fluorite TiO2 (Fm-3m) was studied in SevenNet-0 (machine-learned potential), where its bulk modulus B equals 264 GPa. Experiment gives TiO2 (tetragonal) a bulk modulus of 215 GPa (single crystal, adiabatic, ultrasonic). cobalt metal (Co) (Fm-3m) was studied in PBE+rVV10L, where its bulk modulus B equals 222 GPa. Measurements on it find a bulk modulus of 187 GPa (fcc). ZnSiSe3 (R3c) (lattice parameters set to ZnSiS3 values) was studied in DFT (PBE), where its bulk modulus B equals 149 GPa. Within PET-OMat-S (machine-learned potential), HfZr2N3 (P6_3/mmc) is found to have a bulk modulus B of 236 GPa. TaNbV2O10 (Pm) was studied in DFT (PBEsol), where its bulk modulus B equals 143 GPa. SnP (P-3m1) was studied in DFT (PBEsol), where its bulk modulus B equals 49 GPa. Ga5AlAs6 (P3m1) was studied in PET-OMat-S (machine-learned potential), where its bulk modulus B equals 60 GPa. Within DFT (PBE), face-centered cubic platinum is found to have a bulk modulus B of 250 GPa. As measured, it has a bulk modulus of 278.3 GPa (300 K).